First-principles data

At the AM05 level, tetragonal Ca₃SnSe₄ (P4/mmm) (at 1 GPa) shows a calculated direct gap E_g,dir of 0.268 eV.
According to hybrid DFT (HSE06), wolframite InNbO₄ has a calculated direct gap E_g,dir of 4.949 eV.